Task: estimate the HSE06 on r2SCAN geometries result for a Ga atom (bonded to 4 O at 1.81 to 1.91 Å) (the higher in coupling of 2 such) in a-InGaZnO4 model prepared by cooling at 270 K/ps (defect-free, quenched sample 6) (remark: such values missed their lab check; a learned potential made the glass).
Answer: C_Q(⁷¹Ga) 19.1 MHz

Q: What does HSE06 on r2SCAN geometries give for a Ga atom (bonded to 4 O; 2.96 Å from the defect) at an O vacancy holding one H (charge +1; as H on metal; the missing O was bonded to 3 Ga; nearest metals Ga at 1.9 Å, Ga at 2.2 Å, Ga at 2.3 Å, Ga at 3.3 Å and Ga at 3.7 Å) in amorphous form of Ga2O3 (remark: such values missed their lab check; a learned potential made the glass; the sign means little, as η is near 1)?
A: The C_Q(⁷¹Ga) is -18.1 MHz.

Q: What does LAK on r2SCAN geometries give for a Ga atom (neighbours O at 1.80, 1.82, 1.86 and 2.00 Å; nearest metal Ga at 3.02 Å; 2.46 Å from the defect) at interstitial H (charge +1; as a hydroxyl; nearest metals Ga at 2.5 Å, Ga at 2.6 Å, In at 2.9 Å, In at 3.3 Å and Zn at 3.5 Å) in amorphous In-Ga-Zn-O (In:Ga:Zn = 1:3:2) (remark: such values missed their lab check; a learned potential made the glass)?
A: The C_Q(⁷¹Ga) is 35.7 MHz and the quadrupole asymmetry parameter η is 0.67.

Q: What does HSE06 on r2SCAN geometries give for a Ga atom (bonded to 4 O at 1.76 to 1.96 Å) in amorphous In-Ga-Zn-O (In:Ga:Zn = 1:3:6) (defect-free, quenched sample 1) (remark: such values missed their lab check; a learned potential made the glass)?
A: The C_Q(⁷¹Ga) is -34.9 MHz.